Simulation summary

| Formula | Symmetry | Case | Method | Remark | Result |
|---|---|---|---|---|---|
| ε-FeSi | P213 | Ti substituting for Fe, 6.25% Ti | r²SCAN+rVV10 | - | net spin magnetization integrated over the cell 10.04 μ_B; maximum atom-resolved spin moment 1.637 μ_B |
| rhombohedral CuGaSi₂O₆ | No. 146 | neutral Cu antisite on the Ga site, 40 atoms per supercell, pure elements as reference | PET-OMat-S (machine-learned potential) | - | E_f 1.64 eV |
| rhombohedral Li₄BaAs₂ | No. 166 | As-site Si, 1 in every 14 substituted | N12 | - | ΔE_sub 2.43 eV |
| hexagonal Ti₃Ir₂NiSi₃ | No. 189 | - | MACE-MPA-0 (machine-learned potential) | - | K0 175 GPa |
| Tl2PtCl5Br | I4mm | (100) surface, 13.8 Å film | r²SCAN | - | conduction band minimum below the vacuum level 5.46 eV |
| Gd2CuS2Te2O14 | P-1 | neutral O vacancy (site 7 of 7), 42-atom cell, from the pure elements | r²SCAN | - | E_f 3.12 eV |
| rhombohedral CaB₂GeO₆ | No. 148 | - | HSE06 | - | a 4.703 angstrom; unit-cell edge length c 15.71 angstrom |
| trigonal Ag₂Cu | No. 156 | Ag-site Au (site 6 of 6), 1 in every 24 substituted | HSE06 | - | ΔE_sub -0.28 eV |
| (100) monoclinic Ta₆WC₇ surface | No. 12 | thickness t = 9.8 Å | LDA | - | DOS near EF (about ±0.2 eV) 0.408 states/eV per atom |
| Ag2PbSnCl6 | R3 | - | PBEsol | - | shear modulus (VRH average) 3.88 GPa; VRH-averaged elastic modulus E 11.16 GPa; single-crystal elastic constant C11 39.25 GPa; single-crystal elastic constant C12 33.93 GPa |
| Cu2ZnGeTe4 | I-42m | - | HSE06 | doubtful | computed maximum bandgap in the neighbourhood of the Fermi energy 0.403 eV |
| HfTiGe2O8 | Imm2 | - | DD-RSH-CAM | - | computed maximum bandgap in the neighbourhood of the Fermi energy 4.750 eV; computed electronic gap between occupied and empty levels 4.750 eV |
| K2NiF4-type potassium tetrafluorocobaltate(II) | - | - | LDA | - | net magnetization 0.43 μB/atom |
| NbAu2 | P6/mmm | (11-20) surface, 6.9 Å film | r²SCAN+SOC | - | DOS near EF (about ±0.2 eV) 0.878 states/eV per atom |
| LaAg2O4 | C2/c | - | r²SCAN-L | - | DOS near EF (about ±0.4 eV) 0.476 states/eV per atom |
| TiZr2TaSe8 | C2/m | - | GFN1-xTB (tight binding) | doubtful: it relaxed to a cell whose proportions differ from the given one's by over 8% | DOS near EF (about ±0.4 eV) 1.108 states/eV per atom |
| InGa4P4Sb | Imm2 | (100) surface, 6.0 Å film | PET-OMat-S+D3(BJ) (machine-learned potential) | - | E_surf 0.84 J m-2 |
| monoclinic Cd₃ZnTe₂Se₂ | No. 5 | - | vdW-DF-cx | - | transverse sound velocity vt of the polycrystalline aggregate 1.553 km/s; Debye temperature from elastic wave velocities 167.4 K |
| InAu3Sn | Pmmn | (100) surface, 3.7 Å film | PBEsol | - | E_surf 0.67 J m-2 |
| orthorhombic Mg₂Cd₃AgCu₂ | No. 21 | - | HSE06 | - | enthalpy of formation -0.06 eV atom⁻¹ |
| TiV₂C₂ | - | (112̄0)-oriented slab, around 7 Å in thickness, indices relative to the ordered structure's axes, outermost Ti exchanged for Cr | LDA | - | DOS near EF (about ±0.2 eV) 0.748 states/eV per atom; DOS spin polarization near EF 13.43 %; maximum atom-resolved spin moment 1.000 μ_B |
| (100) orthorhombic Zr₃As₂ surface | No. 62 | thickness t = 10.5 Å | WC | doubtful: it includes the strain energy of another functional's geometry | E_surf 1.66 J m-2 |
| monoclinic NaYCoWO₆ | No. 4 | neutral Y antisite on the W site, 40-atom supercell | r²SCAN+rVV10 | - | net spin magnetization integrated over the cell 15 μ_B; maximum atom-resolved spin moment 2.941 μ_B |
| Pb2SnS2Te | P-3m1 | neutral Sn-on-Pb antisite, 24-atom cell, from the pure elements | MACE-MPA-0 (machine-learned potential) | - | E_f 0.21 eV |